Calculated properties

| Compound | Space group | Case | Functional | Remark | Result |
|---|---|---|---|---|---|
| α-AlF3(01-12), six-coordinated site | - | reaction Al(NMe2)* + 2 F* → Al vacancy + AlF2(NMe2)(g) at a top Al atom (originally bonded to 6 F), 1.92 nm² cell | HSE06-D3(BJ)//r2SCAN+rVV10 | not checked against measurements | energy to desorb the etch product 5.00 eV |
| an extra Ir atom in amorphous Ta3N5 | - | charge +3, mean over cells' lowest sites | DFT-r2SCAN | a learned potential made the glass | Bader charge on the Ir atom 1.02 e; spin moment of the whole cell (N↑ − N↓) 0.0 μ_B |
| In-Ga-O in the amorphous phase (In:Ga at. ratio 1:5) | - | Ga atom (bonded to 4 O; 3.00 Å from the defect) at interstitial H (charge -1; as H on metal; nearest metals Ga at 1.6 Å, Ga at 2.3 Å, Ga at 2.4 Å, Ga at 2.8 Å and Ga at 3.0 Å) | HSE06 on r2SCAN geometries | such values missed their lab check; a learned potential made the glass; usually not the lowest form at this charge | nuclear quadrupole coupling constant C_Q of ⁷¹Ga -21.3 MHz |
| zirconium replacing one cobalt atom in the outermost layer of the (110) surface of CoSi2 terminated by cobalt and silicon | - | Zr relaxes off the site | rev-vdW-DF2 | - | signed vertical distance of Zr above the clean slab's top atoms 0.90 Å; Zr displacement from the ideal lattice site 0.90 Å; shortest Zr–Si distance 2.67 Å; Zr Bader charge 1.17 e; maximal displacement magnitude among host atoms 0.27 Å |
| Hf–O bond cleavage by HCl in the hafnium silicate cluster model HfF3-OSi(OH)3 in aqueous solution | - | 3 further explicit waters, etchant at 1 mol/L, its parts already together, a path on which the metal first binds the new group | ωB97M-V/C-PCM//B3LYP-D4 | this method missed its lab check; the change with temperature is unreliable; the metal has fewer neighbors than in many solids, so may react far more easily than its film; the metal may hold too few waters; ωB97M-V's barriers on metals are below measured ones; forms with a further bridge, which can be much lower, were left out | lg(k/s⁻¹) per bond from Eyring theory at 80 °C and c(preassociated etchant) = 1 mol/L 6.3 |
| diamond-cubic Ge | - | In-vacancy complex (InGe–VGe), net spin 1 μB at charge -2 and 0 μB at charge -3 | HISS | it has rearranged away from the named sites; such barriers missed their lab check, and real ones can be far lower | classical e⁻ capture barrier (CCD curve crossing, q_initial = -2) 0.66 eV; Eb (Marcus), electron capture, q = -2 0.90 eV |
| amorphous In-Ga-Zn oxide (In:Ga:Zn = 2:1:3) | - | Ga atom (bonded to 4 O; 3.99 Å from the defect) at interstitial H (charge -1; as a hydroxyl; nearest metals Zn at 2.5 Å, Zn at 2.5 Å, In at 2.7 Å, Ga at 2.7 Å and Zn at 3.2 Å) | HSE06 on r2SCAN geometries | such values missed their lab check; a learned potential made the glass; it may ionize in a larger cell; metals trap two of the electrons, and in HSE06 such forms are almost never as stable as charge +1; the sign means little, as η is near 1 | nuclear quadrupole coupling constant C_Q of ⁷¹Ga 12.9 MHz |
| quartz (SiO2) | P3_221 | C-for-Si substitution paired with a Ge-for-Si substitution (CSi–GeSi), net spin 1 μB at charge -1 and 0 μB at charge -2 | HISS | one charge is never the lowest (negative U); the same atoms are lower as another defect; this method missed its lab check | (−/2−) double acceptor level above the valence band 7.18 eV; (−/2−) double acceptor level below the conduction band 1.80 eV |
| the reaction Al(CH3)2Cl* → Al(CH3)Cl* + CH3* on Al-terminated γ-TiAl(110) precovered with 8.8 Cl per nm² | - | 1.37 nm² cell | harmonic transition-state theory on rev-vdW-DF2 | this method missed its lab check on clean surfaces' barriers; the layer has a lower arrangement that the search missed; the barrier may be far too high, as the path may not begin at the reactant's lowest pose; the saddle has no imaginary mode on a rigid slab; the surface itself rearranges; counts from the reactant's rearranged layer; the top may be too high, as its layer is in a higher form than the reactant's; the search may have missed a lower arrangement of the layer; may include a further rebuilding of the surface; the layer is metastable; the saddle is mainly another motion than the bond's breaking; may be too fast, as any rise to the separated fragments isn't counted | log10 of the reactive sticking probability at 300 °C, assuming no blocking by the layer -19.3 |
| reaction Ti(N(CH3)2)2Cl2* + Si* → Ti(N(CH3)2)2Cl* + SiCl* on Si-terminated C54-TiSi2(111) precovered with 8.8 Si per nm² | - | 1.82 nm² cell | harmonic transition-state theory on r2SCAN+rVV10//rev-vdW-DF2 | the same calculation in rev-vdW-DF2 missed its lab check on clean surfaces' barriers; the search may have missed a lower arrangement of the layer; the barrier may be too low, as DFT didn't follow the whole path; may be too fast, as any rise to the separated fragments isn't counted | common logarithm of the rate constant of the forward reaction in s⁻¹ per site, at 200 °C and unit coverages 9.0; common logarithm of the rate constant of the forward reaction in s⁻¹ per site, at 300 °C and unit coverages 9.3; common logarithm of the rate constant of the forward reaction in s⁻¹ per site, at 400 °C and unit coverages 9.5 |
| wurtzite GaN | P63mc | Fe on Ga's site next to Li on Ga's site, charge +1, spin 3, about Cs symmetry, nucleus: N with 1 Fe at 1.84 Å, 2 Ga at 1.96 Å and 1 Li at 2.04 Å, 1.84 Å from the atom with the most spin | r2SCAN on HSE06 geometries | may be spin-contaminated; in a test radical the isotropic part was over 25% off the all-electron value | isotropic hyperfine parameter A_iso of ¹⁴N 2.53 MHz; dipolar hyperfine coupling T of ¹⁴N (A∥ = A_iso + 2T) -2.31 MHz |
| gas-phase ligand exchange Co(tmeda)Cl2 + Al(C2H5)3 → Co(tmeda)(C2H5)Cl + Al(C2H5)2Cl | - | tmeda: tetramethylethylenediamine | collision-limit rate theory on ωB97M-V//ωB97X-D3(BJ) | not checked against measurements; no saddle was found, and the real rate may be far lower; a second search found a slower path, over a saddle | upper bound on log10(k∞/cm³ molecule⁻¹ s⁻¹) at 100 °C -13.0; upper bound on log10(k∞/cm³ molecule⁻¹ s⁻¹) at 200 °C -12.1; upper bound on log10(k∞/cm³ molecule⁻¹ s⁻¹) at 300 °C -11.6; upper bound on log10(k∞/cm³ molecule⁻¹ s⁻¹) at 400 °C -11.2 |
| gaseous Mo(allyl) | - | name: (allyl)molybdenum | binary-encounter-Bethe (BEB) theory on G0W0 levels//ωB97X-D3(BJ) | not checked against measurements | total electron ionization cross section at 8 eV 0.650 Å²; total electron ionization cross section at 10 eV 2.11 Å²; total electron ionization cross section at 12 eV 3.77 Å²; total electron ionization cross section at 15 eV 6.25 Å²; total electron ionization cross section at 20 eV 9.85 Å²; total electron ionization cross section at 30 eV 14.2 Å² |
| reaction Rh(EtCp)(chd)* → Rh(cyclo[C(CHCH3)CHCHCHCH])(chd)* + H* on Rh(211) precovered with 1.1 (EtCp) per nm² | - | 1.78 nm² cell, chd: 1,3-cyclohexadiene | r2SCAN+rVV10//rev-vdW-DF2 | the same calculation in rev-vdW-DF2 missed its lab check on clean surfaces' barriers; DFT didn't follow the whole path; the slab's lower magnetic state isn't used | apparent activation barrier, referenced to the gas-phase reactant -3.17 eV |
| •N≡Ga3 dangling bond with an added F, near the interface of SiO2 on polar-face Al0.25Ga0.75N | - | 1.1 Å into the Al0.25Ga0.75N from interface 2, the N face, (000-1), of Al0.25Ga0.75N against SiO2 | DFT-r2SCAN | one site in one model; shallow levels aren't counted; a lower structure may be missing; the passivant doesn't stay bonded at the defect; the defect moves or rebonds away from this site; a nearby site is lower; a lower state of another sort isn't counted | equilibrium trap charge state with the Fermi level at Ev of Al0.25Ga0.75N 0.00 e; stable defect charge state at EF = EC of Al0.25Ga0.75N -2 e |
| BCl3/hydroxylated m-ZrO2(001), bridging OH density 7.5 nm⁻² | - | coverage 0.93 per nm², intact | r2SCAN+rVV10 | not checked against measurements | adsorption energy E_ads (negative = exothermic) -1.99 eV |
| layered hexagonal phase of Al0.67Sc0.33N containing magnesium at 4.17% and titanium at 4.17% of the cation sites, constrained to stay flat | - | stress-free, one quasi-random Al28Sc16Ti2Mg2N48 cell | DFT-PBEsol | not checked against measurements | energy difference from the wurtzite phase, E − E_wurtzite 10.9 meV per formula unit |
| CH3-precovered (5.2 nm⁻²), Si-terminated NiSi2(111) with adsorbed SiH3 | - | 1.15 nm² cell | optB88-vdW//rev-vdW-DF2 | the same calculation in rev-vdW-DF2 missed its lab check on clean surfaces | formation energy relative to SiH4(g) and H2(g) -0.46 eV; adsorption energy penalty vs. the clean surface (positive = weaker binding) 0.20 eV |
| ordered Hf0.5Zr0.5O2 | Pc | F-for-O substitution paired with a Sc-for-Hf substitution (FO–ScHf), polar orthorhombic phase, Hf and Zr in alternate (001) planes, charge -1, spin 1/2, on the O site with 2 Hf and 1 Zr at a mean 2.11 Å, about C1 symmetry, nucleus: Zr with 7 O at 2.06 to 2.26 Å, 3.52 Å from the atom with the most spin | DD-PBE0 on HSE06 geometries | hardly checked against measurements for such a metal; much of the isotropic part may be the PAW potential's error; the isotropic part is numerically unsure by about 3 MHz; the orbital term is left out, and may be large; the isotropic part lacks core polarization | isotropic hyperfine parameter a for zirconium-91 -13.3 MHz |
| Pca2_1 Hf0.5Zr0.5O2(111) ferroelectric capacitor with Pt(111) electrodes under short-circuit boundary conditions | - | 6 cation planes thick, ordered alloy, fcc Pt strained to fit the film, abrupt single-domain model, polarization counted from cubic fluorite, with 1 O added for each outermost cation at its top interface, polarized away from the top interface | r2SCAN+rVV10 | not checked against measurements; an electrode reconstructed | out-of-plane electric field Ez inside the film (negative if antiparallel to P) -4.4 MV/cm |
| parallel bilayer of CdI2-type ZnBr2 on ZrS2 sliding from AbC AbC to AbC BcA stacking | - | sites lettered from the bottom, anions in capitals, strained to a common lattice | r2SCAN+rVV10 | not checked against measurements | energy barrier for sliding out of AbC AbC stacking 16.26 meV per unit cell; sliding barrier normalized by interface area, out of AbC AbC stacking 1.376 meV/Å^2; sliding energy barrier from AbC BcA stacking 7.12 meV per unit cell |
| bare (0001)-oriented Ru | - | band of the symmetric N-C stretch of CH3 bonded to N (one mode per cell) at the reacting site before the step NMe2* + H* → HNMe2 (earlier: HNMe2 dissociates at a bond to H), 1.0 nm² cell | r2SCAN+rVV10 | - | average length of the bonds undergoing the stretching vibration 1.463 Å; Cartesian spring constant between the bonded atoms along the internuclear axis 18.4 eV/Å² |
| Be_Ta substitutional defect in amorphous Ta39Al14N47 | - | mean over sites | DFT-r2SCAN | not checked against measurements; a learned potential made the glass | substitution energy relative to bulk Be and bulk Ta 0.97 eV |
| the gas-phase oxidative addition Mo(C6H6)(CO)2 + CH3OH → MoH(C6H6)(CH3O)(CO)2 | - | - | ωB97X-D3(BJ) | the path may end in a higher isomer of the product | entropy change of the reaction at 298 K and 1 bar -168.0 J/(mol K); change in zero-point energy on reaction -3.7 kJ/mol |
| Si-I | - | Bi at a substitutional site paired with Pt at a substitutional site (BiSi–PtSi), charge 0, spin 1/2, about Cs symmetry | DFT-HSE06 | the ground state is unsure | sum of Bi atomic spin populations 0.14 electrons; sum of Pt atomic spin populations 0.26 electrons; sum of Si atomic spin populations 0.60 electrons |
| galena (PbS) | Fm-3m | interstitial As | DD-RSH-CAM | a lower state may be missing; the guest may have taken a host atom's site; a charge may not be stable; a further charge may be stable; this method missed its lab check | highest thermodynamically stable charge state 3 e |
| interstitial H near the a-Al2O3/a-Si3N4 interface | - | 4.0 Å into the amorphous Si3N4 from interface 2, bonded to 1 N at charge +1, bonded to 1 N at charge -1 | DFT-HSE06 | one site in one model; the H stays a proton, with its electrons on the stack's own atoms; this method missed its lab check | isotropic HFCC (14N) of the atom with the largest spin population, charge state 0 24.7 MHz |
| Ti in place of Al at the NiAl(110)/AlN(000-1) (wurtzite, N-terminated) coincidence interface | - | substituting on the most compressed Al site, one solute atom per 0.93 nm², matched at 8:11 surface cells, rotated by 12.4°, AlN strained by 3.7% and -2.7% | DFT-r2SCAN | not checked against measurements; an idealized interface, with no sites tried inside the AlN | segregation energy from substitutional solution in the NiAl bulk (negative when the solute is bound) -0.84 eV |
| ferroelectric orthorhombic HfO2 | - | Ta-for-Hf substitution paired with a H interstitial defect (Ta_Hf–H_i), charge -3, spin 1/2, about C1 symmetry, nucleus: O with 3 Hf at 2.03 to 2.13 Å, 3.26 Å from the atom with the most spin | PBEsol on HSE06 geometries | the electron may be partly the host's own | isotropic hyperfine interaction with the oxygen-17 nucleus -9.77 MHz; anisotropic ¹⁷O hyperfine coupling constant b (A∥ = a + 2b) -1.95 MHz; ¹⁷O nuclear quadrupole coupling e²Qq/h 1.68 MHz; Voronoi spin population of the atom 0.022 electrons |
| the reaction cyclo[CH(SiH2)CHCHCHCH]* → (Cp)* + SiH2* on Si/Ti-terminated Ti5Si3(0001) | - | - | optB88-vdW//rev-vdW-DF2 | not checked against measurements; the program warned about an electronic state | reaction energy at infinite separation of the adsorbed species -0.94 eV |
| bare, unpassivated (110) InP | - | surface P atom (bonded to H and 3 In; 0.3 Å below the adsorbate-free surface's top heavy atom) beside the adsorbed product of the step N2H4 → NHNH2* + H* (N2H4 dissociates at a bond to H), coverage 0.68 per nm² | r2SCAN+rVV10 | the product may have lower forms | length of the P–H bond 1.42 Å; length of the shortest phosphorus–indium bond 2.57 Å; d_max(P–In) 2.70 Å |
| zincblende GaP | - | Sn-for-P substitution (SnP), charge -1, atom: Ga with 3 P at 2.36 Å and 1 Sn at 2.50 Å, 2.5 Å from the defect | PBEsol ΔSCF on r2SCAN geometries | such values missed their lab check, which had only other elements; one k-point can split like atoms by about 0.3 eV | Ga 2p binding energy shift with respect to the pristine bulk -0.74 eV |